DFT results

reaction Co(tmeda)Cl2* + Al* → Co(tmeda)Cl* + AlCl* on Co(0001), tmeda: tetramethylethylenediamine
functional: harmonic transition-state theory on r2SCAN+rVV10//rev-vdW-DF2
remark: the same calculation in rev-vdW-DF2 missed its lab check on barriers; a bond is so stretched that an adsorbate may be little more than its pieces; only an estimate, as no saddle converged
log₁₀(k1/s⁻¹), forward step, per site with θ = 1 for each adsorbed reactant, T = 200 °C: 11.0
log₁₀(k1/s⁻¹), forward step, per site with θ = 1 for each adsorbed reactant, T = 300 °C: 11.4
log₁₀(k1/s⁻¹), forward step, per site with θ = 1 for each adsorbed reactant, T = 400 °C: 11.7

a single Ni adatom on Cu(111) under 1.5% of biaxial compression
functional: transition-state theory on PBEsol with r2SCAN+rVV10's prefactor
remark: not checked against measurements; functionals disagree on its spin; only a scale, as the barrier is under 3 kT
surface-diffusion hop rate per path, lowest-barrier direction, 25 °C: 4e+11 s⁻¹
surface-diffusion hop rate per path, lowest-barrier direction, 100 °C: 5.6e+11 s⁻¹
surface-diffusion hop rate per path, lowest-barrier direction, 250 °C: 8.2e+11 s⁻¹
surface-diffusion hop rate per path, lowest-barrier direction, 400 °C: 1e+12 s⁻¹

MgSe4Zn3 (P-43m), substitutional Si impurity at the Se site, alloy with an ordered atomic arrangement
functional: r2SCAN with HSE06 band edges
remark: a further charge may be stable
maximum stable charge state: 4 e

Al0.25Ga0.75N/SiO2 heterostructure formed on the polar surfaces of Al0.25Ga0.75N, N atom (bonded to 1 H at 1.01 Å, 1 Al at 1.91 Å and 2 Ga at 1.97 Å; bonded to the added H; 6.1 Å into the Al0.25Ga0.75N from the interface at the N face (000-1) of Al0.25Ga0.75N) at interstitial H (charge +1; 5.1 Å into the Al0.25Ga0.75N from the interface at the N face (000-1) of Al0.25Ga0.75N) in a stack
functional: HSE06 ΔSCF
remark: atoms' shifts narrowly missed their lab check; one small model of the interface
XPS binding-energy shift of N 1s from the same atom's defect-free value: 1.24 eV

Al,W co-doped antipolar orthorhombic Pbca HfO2 with 6.25% Al and 3.12% W on the cation sites, cell and ions relaxed to zero stress, single Hf29Al2WO64 SQS cell
functional: DFT (LDA)
remark: not checked against measurements
energy above the polar orthorhombic phase (Pca2_1): -6.3 meV per formula unit

w-AlN, substitutional Ni impurity at the Al site, charge q = 0, 2S = 3
functional: PBEsol (partly with r2SCAN force constants) + T-matrix
remark: not checked against measurements; leaves out scattering by the defect's spin or reorientation
ν_res, lowest resonant scattering frequency of phonons, sharp or broad, from phase shifts: 5.2 THz

PbF2 (β polymorph), (111) surface, reaction Pb(py)2* + 2 F* → Pb vacancy + PbF2(py)2(g) (py = pyridine) at a top Pb atom (originally bonded to 7 F), A = 1.35 nm² per surface cell
functional: RPBE//r2SCAN+rVV10
remark: not checked against measurements; a state may be metastable; crowded by its periodic images; the vacancy's form may be peculiar to r2SCAN+rVV10
E_des(etch product): 0.66 eV

mono-H-terminated Ge(111), one H per top-layer Ge, etch step (*Ge)2GeI2 → the surface without it + GeI2(g) (GeI2 leaving; once the site has reacted with 1 HI), A = 1.25 nm² per surface cell
functional: r2SCAN+rVV10
remark: the saddle may be that of another motion
zero-point correction to the activation barrier: -0.06 eV

alpha-quartz GeO2 (P3121), Al on Ge's site next to N on O's site, in its lowest form at each charge
functional: DFT (r2SCAN)
remark: depends on the cell's size; not checked against measurements
relaxation volume (charge state +1, electron reservoir at the VBM): -1.1 Å^3
Ω_rel for q = +1 with EF at the conduction-band minimum: 5.6 Å^3

Al(CH3)3* dissociation to Al(CH3)2* + CH3* on Ni2Al3(10-11)-Al
functional: rev-vdW-DF2
remark: the saddle has no imaginary mode on a rigid slab
Al–C distance in the transition state, breaking bond: 2.43 Å
q_ads(TS), net Bader charge: -0.59 e
E_ZPE(TS) − E_ZPE(IS): -0.01 eV

hydroxylated monoclinic HfO2(-111), with 2.3 terminal OH and 2.3 bridging OH per nm², ordered monolayer of the silanetriol C12H28O3Si (O-H* + R-Si(OH)3 → O-Si(OH)2R* + H2O, R = dodecyl), 4.58 molecules per nm², 2 per cell
functional: BEEF-vdW on rev-vdW-DF2 geometries
remark: this kind of calculation missed its lab check; such changes were mostly too negative; the silanes aren't cross-linked
coating-induced work function change Δφ from the vacuum level shift under flat-band conditions: -0.03 eV

reaction ZrCp2Cl2* + SiH3* → ZrCp2Cl* + SiH3Cl* on Si-terminated ZrSi2(021) (axes c < a < b)
functional: rev-vdW-DF2
remark: this method missed its lab check; the barrier may be far too high, as the path may not begin at the reactant's lowest pose
energy barrier measured from the isolated adsorbed reactants: 1.56 eV